Computed values

HSE06 on r²SCAN+rVV10 geometries predicts that a substrate-free ZrO2 film with a thickness of 6 cation layers, cut parallel to the (001) plane of the polar Pca21 crystal ([001] polar axis, two-sided NH3 adsorption, 2 per side per 27 Å² cell, sides defined by the as-cut polarization) (remark: not checked against measurements; the film left that phase as it relaxed, and what it became depends on the search; sensitive to the arrangement of H; the k-mesh can miss a band edge) has an ionization potential (IP) on the positive-polarization side of 5.04 eV and an IP (P⁻ surface) of 5.03 eV.
r²SCAN+rVV10 gives a substrate-free Hf0.5Zr0.5O2 film with a thickness of 8 cation layers, cut parallel to the (101) plane of the polar Pca21 crystal (3 HF adsorbed for every 37 Å² of each face, alternately stacked Hf and Zr planes, polar direction parallel to c) (remark: not checked against measurements; it may have no barrier to the lower form; sensitive to the arrangement of H; only metastable; the k-mesh can miss a band edge) an ionization potential (IP) on the positive-polarization side of 5.38 eV, an IP (P⁻ surface) of 7.87 eV, an electron affinity χ of the positively poled surface of 2.08 eV, an electron affinity χ of the negatively poled surface of 4.57 eV and a calculated energy band gap (counting any surface states) of 3.3 eV.